SCAN+rVV10 run on AgGaO2 (space group Pna21), (100) surface, 13.6 Å film finished: EA = 5.39 eV
PET-OMat-S (machine-learned potential) run on Mn2Fe3Co6Ge (space group Immm) finished: V/N = 11.7 Å3/atom
DFT (PBEsol) run on Na2Li2RuO4 (space group C2/m), Mg_Li center, substitution level 1/6 (remark: not the ground state) finished: total magnetization of the cell = 5 μ_B, maximum local spin moment = 1.013 μ_B
HSE06 hybrid DFT run on LaTaSi3, (11-20)-oriented film, slab thickness of about 9 Å, indexed in the ordered cell, Si atoms nearest the surface replaced with Sn finished: computed Eg = 0.00 eV
r2SCAN-L run on TiCu3Ag5 (space group Imm2) (remark: doubtful: it includes the strain energy of another functional's geometry) finished: formation energy per atom = 0.16 eV atom⁻¹
HISS run on SrAg2Te2 (space group P-3m1), (11-20) facet, t_film = 6.9 Å finished: EA = 2.76 eV
DFT-LDA run on TiSi2C3 (space group Cm), V_C[0] center (site 2 of 6), 48-atom supercell (remark: doubtful: the moment doesn't fit the electron count, so bands are partly filled on this k-mesh) finished: total magnetization of the cell = 1.778 μ_B, maximum local spin moment = 0.447 μ_B
PET-OMat-S (machine-learned potential) run on Fe4RhNi3 (space group Pmma), Ir substituting for Rh, 1 in 4 finished: energy of substitution = -0.04 eV
DFT (PBEsol) run on InAl4As3Sb2 (space group Cm), In_As[0] center (site 2 of 3), 30-atom supercell (remark: doubtful) finished: computed largest Eg near the Fermi energy = 0.598 eV
r2SCAN+rVV10 run on chalcopyrite MgGeAs2, vanadium substituting for Mg, substitution level 1/10 finished: total magnetization of the cell = 3 μ_B, maximum local spin moment = 2.360 μ_B
r2SCAN+SOC run on NaCl-type LaS, V_S[0] center, 32-atom supercell, S-rich conditions (remark: doubtful: it includes the strain energy of another functional's geometry) finished: E_f = 5.28 eV
HSE06 hybrid DFT run on CdSn4Se5 (space group I4/m) finished: computed direct gap Eg,dir = 0.528 eV